Computed values

formula & symmetry & theory & cell volume per atom [A^3/atom] \\
\hline
N1 Sc2 Ta2 & R$\bar{3}$m, #166 & r2SCAN meta-GGA & 16.5 \\
Hf1 Pd2 Se6 Ta1 & C2/m, #12 & r²SCAN+rVV10 & 22.8 \\